Computed values

| Formula | System | Functional | Effective coordination number of O | Mean bond length of O [Å] |
|---|---|---|---|---|
| Si/Sn-codoped HfO₂ in the antipolar Pbca phase, 3.12 cation% Si and 3.12 cation% Sn | fully relaxed Hf₃₀SiSnO₆₄ supercell, one special quasi-random structure | r2SCAN+rVV10 | 3.3 | 2.109 |
| antipolar orthorhombic (Pbca) HfO2 with Y on 6.25% of the cation sites and W on 3.12% of the cation sites | stress-free, one quasi-random Hf29Y2WO64 cell | r2SCAN+rVV10 | 3.4 | 2.128 |
| polar orthorhombic (Pca21) Hf0.5Zr0.5O2 with Al on 12.5% of the cation sites and compensating vacancies on 3.12% of the O sites | clamped to the polar phase's (001) plane at -2% biaxial strain, in its own lowest orientation, one quasi-random Hf14Zr14Al4O62 cell | r2SCAN+rVV10 | 3.2 | 2.089 |
| Si/Ti-codoped ZrO₂ in the antipolar Pbca phase, 3.12 cation% Si and 3.12 cation% Ti | fully relaxed Zr₃₀SiTiO₆₄ supercell, one special quasi-random structure | r2SCAN+rVV10 | 3.3 | 2.116 |
| zinc blende Zn0.67Mg0.33O with Al on 12.5% of the cation sites and compensating vacancies on 6.25% of the cation sites | stress-free, one quasi-random Zn23Mg16Al6O48 cell | r2SCAN+rVV10 | 3.6 | 1.924 |
| polar orthorhombic HfO₂ (space group Pca2_1) with 3.12% of the cations replaced by Mg and 6.25% by Nb | fully relaxed Hf₂₉Nb₂MgO₆₄ supercell, one special quasi-random structure | r2SCAN+rVV10 | 3.4 | 2.122 |
| Tb-substituted m-phase Hf₀.₅Zr₀.₅O₂ (P21/c) with a Tb cation fraction of 6.25% and a compensating O-vacancy fraction of 1.56% | fully relaxed Hf₁₅Zr₁₅Tb₂O₆₃ supercell, one special quasi-random structure | r2SCAN+rVV10 | 3.4 | 2.138 |
| Hf₀.₅Zr₀.₅O₂ (polar orthorhombic Pca2₁) doped with Ga on 12.5% of the cation sublattice and charge-balanced by vacancies on 3.12% of O sites | in-plane cell vectors of the polar phase's (111) plane scaled by 0% biaxial strain, own orientation of lowest energy, one special quasi-random Hf₁₄Zr₁₄Ga₄O₆₂ cell | r2SCAN+rVV10 | 3.2 | 2.102 |
| monoclinic (P21/c) Hf0.25Zr0.75O2 with Mg on 3.12% of the cation sites and compensating vacancies on 1.56% of the O sites | stress-free, one quasi-random Zr24Hf7MgO63 cell | r2SCAN+rVV10 | 3.4 | 2.136 |
| antipolar orthorhombic (Pbca) HfO2 with La on 9.38% of the cation sites and P on 9.38% of the cation sites | stress-free, one quasi-random Hf26La3P3O64 cell | r2SCAN+rVV10 | 2.7 | 2.022 |
| polar orthorhombic (Pca21) Hf0.25Zr0.75O2 with Sc on 12.5% of the cation sites and compensating vacancies on 3.12% of the O sites | stress-free, one quasi-random Zr21Hf7Sc4O62 cell | r2SCAN+rVV10 | 3.4 | 2.136 |
| (Y, V) co-doped monoclinic ZrO₂ (P21/c) with 6.25% Y and 6.25% V on the cation sites | fully relaxed Zr₂₈Y₂V₂O₆₄ supercell, one special quasi-random structure | r2SCAN+rVV10 | 3.2 | 2.106 |